{"compound": "double perovskite InO6OsSr2", "method": "r²SCAN", "total magnetic moment per atom [Bohr magnetons per atom]": 0.00}
{"compound": "monoclinic Y-Sc-Pd compound Y4Sc3Pd2", "space_group": "C2/m, #12", "method": "r²SCAN", "total magnetic moment per atom [Bohr magnetons per atom]": 0.00}
{"compound": "orthorhombic cesium barium uranium sulfide (CsBa2US5)", "space_group": "Immm, #71", "method": "r²SCAN+rVV10", "total magnetic moment per atom [Bohr magnetons per atom]": 0.00}
{"compound": "orthorhombic Gd3NOTe2", "space_group": "Pnma, #62", "method": "r²SCAN", "total magnetic moment per atom [Bohr magnetons per atom]": 0.00}
{"compound": "cubic cobalt rhodium zinc germanide (CoRhZnGe)", "space_group": "F-43m, #216", "method": "r²SCAN", "total magnetic moment per atom [Bohr magnetons per atom]": 0.00}
{"compound": "monoclinic CrFO", "space_group": "P21/m, #11", "method": "r²SCAN+U", "total magnetic moment per atom [Bohr magnetons per atom]": 0.00}
{"compound": "orthorhombic Ba-Y-Ni compound BaYNi10", "space_group": "Pmmm, #47", "method": "r²SCAN", "total magnetic moment per atom [Bohr magnetons per atom]": 0.36}
{"compound": "orthorhombic Ag2ClF2", "space_group": "Fddd, #70", "method": "r²SCAN", "total magnetic moment per atom [Bohr magnetons per atom]": 0.00}
{"compound": "tetragonal Ca-Co-Zn-Ga compound CaCoZn2Ga", "space_group": "P4/mmm, #123", "method": "r²SCAN", "total magnetic moment per atom [Bohr magnetons per atom]": 0.00}
{"compound": "triclinic lithium lead molybdenum chloride (Li2PbMoCl8)", "space_group": "P-1, #2", "method": "r²SCAN+U+rVV10", "total magnetic moment per atom [Bohr magnetons per atom]": 0.00}
{"compound": "rhombohedral strontium ruthenium iridium oxide (Sr2RuIrO6)", "space_group": "R-3, #148", "method": "r²SCAN", "total magnetic moment per atom [Bohr magnetons per atom]": 0.30}
{"compound": "cubic Hf-Ti-Cu-Zn compound HfTiCuZn", "space_group": "F-43m, #216", "method": "r²SCAN", "total magnetic moment per atom [Bohr magnetons per atom]": 0.00}
{"compound": "cubic cesium sodium mercury fluoride (CsNa4Hg3F12)", "space_group": "Im-3, #204", "method": "r²SCAN", "total magnetic moment per atom [Bohr magnetons per atom]": 0.05}
{"compound": "orthorhombic V-Fe-Ru compound V5FeRu6", "space_group": "Cmmm, #65", "method": "r²SCAN", "total magnetic moment per atom [Bohr magnetons per atom]": 0.11}
{"compound": "monoclinic manganese platinum protactinium oxide (MnPtPaO6)", "space_group": "C2/c, #15", "method": "r²SCAN", "total magnetic moment per atom [Bohr magnetons per atom]": 0.00}
{"compound": "orthorhombic vanadium aluminum tin antimonide (V12AlSn2Sb)", "space_group": "Pmmm, #47", "method": "r²SCAN", "total magnetic moment per atom [Bohr magnetons per atom]": 0.00}